Formula  System  Functional  Remark  Result
a free-standing (100) film of 5 cation layers cut from polar orthorhombic (Pmn21) HfO2  indexed on a 3.4 × 5.1 × 3.8 Å cell, bare  LDA on r2SCAN+rVV10 geometries  not checked against measurements  surface energy σ (mean of both faces) 2.1 J/m²; energy difference E − E_m (m: bulk monoclinic P21/c phase) 1137.9 meV per cation; energy of the parent bulk crystal relative to the bulk monoclinic (P21/c) phase 101.0 meV per cation; unsigned vacuum potential jump ΔV_vac between opposite faces 0.00 eV
freestanding ZrO2 membrane with (011) faces and 8 cation layers, derived from the monoclinic P21/c polymorph  double-sided NH3 adsorption, 3 per side per 38 Å² cell  r2SCAN on r2SCAN+rVV10 geometries  not checked against measurements  surface energy σ (mean of both faces, relative to the crystal and free NH3 at 0 K) 0.3 J/m²; E_rel w.r.t. monoclinic P21/c bulk and NH3(g) at 0 K 95.4 meV per cation; average adsorption energy E_ads per NH3 molecule, referenced to the clean slab (negative if favourable) -1.000 eV
freestanding Hf0.5Zr0.5O2 membrane with (001) faces and 6 cation layers, derived from the monoclinic P21/c polymorph  27 Å² in-plane cell with alternate Hf and Zr layers, 1 O replaced by 1 × 2 F at each of the two surfaces  LDA on r2SCAN+rVV10 geometries  not checked against measurements  surface energy σ (mean of both faces, relative to the crystal and free HF and H2O at 0 K) 0.1 J/m²; relative energy (references: monoclinic P21/c bulk, free HF and free H2O, 0 K) 16.8 meV per cation; energy of the parent bulk crystal relative to the bulk monoclinic (P21/c) phase 0.3 meV per cation; E_sub per substitution of 2 F for one O on the pristine slab, using HF and producing H2O (negative when energetically favoured) -3.065 eV; unsigned vacuum potential jump ΔV_vac between opposite faces 0.07 eV
free-standing (110) film of 16 cation layers cut from zinc blende (F-43m) GaN  orientation given in the axes of a 4.5 × 4.5 × 4.5 Å cell, both faces clean  one-shot HSE06 on r2SCAN+rVV10 orbitals and geometries  not checked against measurements  surface energy σ (mean of both faces) 1.9 J/m²; ΔE vs. bulk WZ (P63mc) 234.3 meV per cation; energy of the crystal that it was cut from relative to the bulk wurtzite (P63mc) phase 17.9 meV per cation